Simulation summary

crystal & symmetry & case & method & remark & result \\
\hline
Pb$_2$BiTaO$_6$ (lead bismuth tantalum oxide) & #123 & - & GGA-PBEsol & - & lowest q = 0 optical phonon frequency ν$_{opt}$ (minus sign if imaginary) -212.3 cm-1 \\
iron(III) niobate & #65 & (001) biaxial strain, ε = +2% & GGA-PBE & not the ground state; doubtful & near-Fermi-level density of states (DOS, window half-width ≈ 0.2 eV) 0.245 states/eV per atom; degree of spin polarisation around E$_F$ -28.68 % \\
Mo$_3$VS$_8$ (molybdenum vanadium sulfide) & #44 & - & vdW-DF & - & near-Fermi-level density of states (DOS, window half-width ≈ 0.4 eV) 0.243 states/eV per atom \\
ordered In$_{0.5}$Ga$_{0.25}$Al$_{0.25}$N & #4 & - & GGA-PBEsol & - & minimum distance from Al to its nearest neighbors 1.877 Å; largest Al–ligand distance in the first coordination shell 1.949 Å \\
RuNiGeSi & #6 & - & GGA-PBEsol & - & D$_{calc}$ 8.145 g/cm³; avg. NN distance r$_{NN}$ 2.366 Å; unit-cell parameter a 5.577 Å; b-axis length 3.041 Å; c-axis lattice parameter 6.263 Å; interaxial angle β in the conventional cell 90.43 ° \\
NiBrI & #160 & (0001) biaxial strain, ε = -1% & rev-vdW-DF2 & - & out-of-plane strain ε$_⊥$ for the (0001) orientation 0.681 % \\
MnCoB4 & Pmm2 & -1.2% biaxial strain in the (001) plane & GGA-PBE & - & near-Fermi-level density of states (DOS, window half-width ≈ 0.2 eV) 0.265 states/eV per atom \\
Mg$_2$Co$_3$Cu$_3$C$_2$ (magnesium cobalt copper carbide) & #115 & P = 2.5 GPa & WC & - & near-Fermi-level density of states (DOS, window half-width ≈ 0.2 eV) 0.596 states/eV per atom \\